Simulation summary

crystal & system & functional & remark & nearest-neighbour Si_ads–Ti_surf distance [Å] & shortest silicon-silicon bond from adsorbate to surface [Å] & nearest-neighbour H_ads–Si_surf distance [Å] & nearest-neighbour H_ads–Ti_surf distance [Å] & longest Si-H bond length in the adsorbate [Å] & internal Si-Si bond length of the adsorbate [Å] \\
\hline
Si$_2$H$_6$ coadsorbed with a pre-existing C$_6$H$_6$ adlayer (1.7 per nm²) on Si-terminated C54-TiSi$_2$(111) & 1.82 nm² cell & rev-vdW-DF2 & an adsorbed state may be short-lived; it may split as it lands & 2.74 & 2.86 & 1.76 & 1.86 & 1.90 & 2.36 \\